DFT results

We ran LAK ΔSCF on r2SCAN geometries on the O atom (of those within 4 Å) whose 1s level changes most at interstitial H (charge -1) in a-Ga₂O₃ (remark: not checked against measurements; a learned potential made the glass; without the cell's charged background, about 0.2 eV higher per unit of positive charge; some sites aren't minima in HSE06; some sites include a lasting rearrangement of the glass; most sites probably have a lower form) and found that its ΔE_B(O 1s) relative to the O average in the defect-free film (mean of 16 sites) is -0.38 eV, its shift in O 1s core-electron binding energy (ΔCEBE) from the O average of the film without defects, minimum of 16 sites is -1.40 eV and its O 1s chemical shift with respect to the average O 1s binding energy in the defect-free film, highest of 16 sites is 0.60 eV.